{"compound": "chlorinated (-111) facet of m-HfO₂ carrying 9.2 Cl per square nanometre", "system": "top Hf atom (originally bonded to 4 O and 3 Cl) carrying 2 HCOO (the surface has 2 Cl fewer), 1.31 nm² surface cell", "method": "r²SCAN+rVV10", "remark": "includes the strain of a crowded layer", "Bader partial charge on the hafnium atom [e]": 2.62, "total Bader charge on the ligands [e]": -1.45, "outward displacement of the Hf atom [Å]": 2.51, "minimum bond length of the Hf atom to the surface [Å]": 2.06, "residual coordination number of the Hf atom to the surface": 3}